Calculated properties

crystal	symmetry	method	mean separation ⟨d⟩ between tungsten and its 8 closest neighbors [Å]	mean separation ⟨d⟩ between molybdenum and its 8 closest neighbors [Å]
Mo2NbTe8W	Pm, monoclinic	PBE+D3(BJ)	2.790	2.793